| Formula | System | Theory | Remark | Intensity-weighted average harmonic wavenumber [cm⁻¹] |
|---|---|---|---|---|
| Q³ α-cristobalite SiO<sub>2</sub>(101) surface (4.9 SiOH nm⁻²) | band of the umbrella of CH3 bonded to Si (3 modes per cell) at the reacting site before the step O-SiMe3* + SiH(NMe2)3 → O-SiH(NMe2)2* + SiMe3(NMe2) (earlier: SiMe3(NMe2) binds at O-H and loses NMe2 as HNMe2), 1.6 nm² cell | rev-vdW-DF2 | such values missed their lab check in r2SCAN+rVV10 | 1243 |